With PBE+D3(BJ), we obtain for In₃Cu₅O₄ (#8) (pressurized to 5 GPa) (remark: doubtful) an electronic DOS in a window of about ±0.4 eV centered on the Fermi energy of 0.188 states/eV per atom.
With revPBE, we obtain for cubic BaFeO3 (Pm-3m) (spins ferromagnetic) an electronic DOS in a window of about ±0.4 eV centered on the Fermi energy of 0.238 states/eV per atom, a spin polarization near the Fermi level of -19.08 % and a largest local spin magnetic moment μ_spin of 2.910 μ_B.
Calculations on Sb₂Se₈I (#97) with GGA-PBEsol yield an electronic DOS in a window of about ±0.4 eV centered on the Fermi energy of 0.428 states/eV per atom.
Calculations on ReW₂O₉ (#164) (uniaxial strain ∥ [11-20]: -1%) with SCAN yield an electronic DOS in a window of about ±0.4 eV centered on the Fermi energy of 0.140 states/eV per atom, a strain energy E_s of 1.113 meV atom⁻¹ and a σ (uniaxial, tension positive) of -2.470 GPa.
Calculations on ZrTi₅N₆ (#12) (uniaxial strain ∥ [010]: +2.4%) with GGA-PBEsol yield an electronic DOS in a window of about ±0.4 eV centered on the Fermi energy of 0.402 states/eV per atom, a strain energy E_s of 7.260 meV atom⁻¹ and a σ (uniaxial, tension positive) of 9.755 GPa.
With DFT-LDA, we obtain for WTe₂ (#205) an electronic DOS in a window of about ±0.4 eV centered on the Fermi energy of 1.333 states/eV per atom.
With GGA-PBE, we obtain for HfZrTi2Ge4Si4 (C2) (+2.4% uniaxial strain along [100], other dimensions held) an electronic DOS in a window of about ±0.4 eV centered on the Fermi energy of 0.367 states/eV per atom.
When PtMn (P4/mmm) is measured, the ordered moment is 4.3 μB (for Mn, atomically ordered). Calculations on CuAu-I-type PtMn with LAK (remark: doubtful: the run may have ended in a false, metastable or unconverged electronic or spin state) yield an electronic DOS in a window of about ±0.4 eV centered on the Fermi energy of 0.332 states/eV per atom and a largest local spin magnetic moment μ_spin of 3.944 μ_B.